Calculated properties

Crystal, Symmetry, Case, Method, Result
Ni2WTiSi2, P21/m, "(010)-oriented surface, 9.0 Å thick", HISS, workfunction 4.74 eV
CsIF, I4/mmm, "(110)-oriented surface, 12.3 Å thick", HSE12, electron affinity χ 2.47 eV
Bi2Ba2O2Te3, C2/m, -, DFT-r2SCAN, hole effective mass m_h* harmonically averaged over directions 0.338 m_0
NaO, P63/mmc, "neutral Na vacancy (site 2 of 2), 32-atom cell", DFT-PBEsol, net spin magnetisation per cell 0.999 μ_B; largest single-site spin moment (m_max) 0.125 μ_B